Computed values

According to PBE+D3(BJ), ordered GaTe₀.₂₅Se₀.₇₅ (P3m1) (uniaxial [1-100] strain of -1.5%) has a strain energy of 1.634 meV per atom and a tension-positive uniaxial stress of -1.235 GPa.
According to Tersoff (force field), beta-quartz silica ([0001]–[11-20] shear strain: +3.6%) has a strain energy of -0.541 meV per atom and a shear stress component of 0.115 GPa.
According to SevenNet-l3i5+D3(BJ) (machine-learned potential), In4AlGaSe3S3 (Cm) (+2% biaxial strain in the (001) plane, other dimensions held) (remark: doubtful: it relaxed to a cell whose proportions differ from the given one's by over 8%) has a strain energy of 5.896 meV per atom and a ⟨σ∥⟩ (tension positive) of 1.985 GPa.
According to LDA, ordered CdSe₀.₇₅Te₀.₂₅ (P3m1) (under biaxial strain of +1.2% in the (0001) plane) has a strain energy of 2.189 meV per atom and a ⟨σ∥⟩ (tension positive) of 0.995 GPa.
According to PBE, 4H-copper (uniaxial [11-20] strain of +1.5%) (remark: doubtful: it includes the strain energy of another functional's geometry) has a strain energy of -3.926 meV per atom.
At the SevenNet-l3i5 (machine-learned potential) level, tetragonal strontium magnesium tungstate (uniaxial [001] strain of -1%) shows a strain energy of 0.626 meV per atom and a tension-positive uniaxial stress of -1.581 GPa.
According to PBEsol, TiSiN₂O (Cc) (uniaxial [001] strain of +1%) has a strain energy of 0.587 meV per atom and a tension-positive uniaxial stress of 1.383 GPa.
At the PET-MAD-S 1.6+D3(BJ) (machine-learned potential) level, 3C-silicon carbide (F-43m) (uniaxial [110] strain of +0.75%) shows a strain energy of 0.708 meV per atom and a tension-positive uniaxial stress of 3.049 GPa.
According to PET-MAD-S 1.6 (machine-learned potential), ordered Cd₀.₂Zn₀.₈S (I-4m2) (under biaxial strain of +2% in the (110) plane) has a strain energy of 4.320 meV per atom and a ⟨σ∥⟩ (tension positive) of 1.570 GPa.
At the PET-MAD-S 1.6 (machine-learned potential) level, ordered Sr₀.₅Ba₀.₅ZrO₃ (P4/mmm) ([001]–[100] shear strain: +2.25%) shows a strain energy of 1.794 meV per atom and a shear stress component of 1.763 GPa.
At the PBE+SOC level, LaMg₇ (P4/mmm) (under biaxial strain of +2% in the (001) plane) (remark: doubtful: it includes the strain energy of another functional's geometry) shows a strain energy of 0.894 meV per atom.
At the GFN1-xTB (tight binding) level, GeSi₁₄C (P3m1) (uniaxial [11-20] strain of +0.8%) (remark: doubtful: the cells may differ in a second way, such as a distortion that only some of them made, so their differences needn't come from the stated change) shows a strain energy of -0.280 meV per atom and a tension-positive uniaxial stress of 0.498 GPa.
At the PBEsol level, SnTiS₄ (I-4) (uniaxial [001] strain of +3%) shows a strain energy of 1.527 meV per atom and a tension-positive uniaxial stress of 0.633 GPa.
At the MACE-MPA-0 (machine-learned potential) level, Ca2Br3Cl (Pm) (+2.4% uniaxial strain along [001], other dimensions held) shows a strain energy of 1.865 meV per atom and a tension-positive uniaxial stress of 0.752 GPa.
At the MACE-MPA-0 (machine-learned potential) level, Ti₂WZrC₄ (R-3m) (under biaxial strain of -1.5% in the (0001) plane) shows a strain energy of 7.604 meV per atom and a ⟨σ∥⟩ (tension positive) of -7.574 GPa.
At the PBEsol level, ordered Sn₁.₅Ge₀.₅SiN₄ (Pm) (under biaxial strain of -1.5% in the (010) plane) shows a strain energy of 6.168 meV per atom and a ⟨σ∥⟩ (tension positive) of -4.639 GPa.
At the LDA level, CuSb₄AlTe₈ (C2/m) (uniaxial [010] strain of +2%, laterally clamped) shows a strain energy of 2.793 meV per atom and a tension-positive uniaxial stress of 1.547 GPa.
According to MACE-MPA-0 (machine-learned potential), ordered Na₀.₅Li₀.₅TiO₂ (C2/m) (under biaxial strain of -1% in the (001) plane) has a strain energy of 1.685 meV per atom and a ⟨σ∥⟩ (tension positive) of -2.652 GPa.
At the PET-MAD-S 1.6 (machine-learned potential) level, ScPb2SbO6 (Imm2) (-2.4% biaxial strain in the (100) plane, other dimensions held) shows a strain energy of 15.47 meV per atom and a ⟨σ∥⟩ (tension positive) of -8.189 GPa.
At the r2SCAN level, copper thiophosphate (Cu₃PS₄) (Pmn2₁) ([100]–[001] shear strain: +6.75%) shows a strain energy of 8.590 meV per atom and a shear stress component of 2.353 GPa.
According to Stillinger-Weber (force field), CdZn3Se2Te2 (Pm) (-1.2% biaxial strain in the (001) plane) has a strain energy of 2.779 meV per atom and a ⟨σ∥⟩ (tension positive) of -1.425 GPa.
At the PBEsol level, ordered W₀.₇₅Mo₀.₂₅O₃ (P4/mmm) (uniaxial [001] strain of -3%, laterally clamped) shows a strain energy of 27.74 meV per atom and a tension-positive uniaxial stress of -22.16 GPa.
According to PET-OMat-S (machine-learned potential), FeMnLa₂O₆ (R-3) (uniaxial [0001] strain of +2%) (remark: not the ground state) has a strain energy of 2.959 meV per atom and a tension-positive uniaxial stress of 3.813 GPa.
At the PBEsol level, FeNi (R-3m) (under biaxial strain of +1.5% in the (0001) plane) (remark: doubtful) shows a strain energy of 6.024 meV per atom.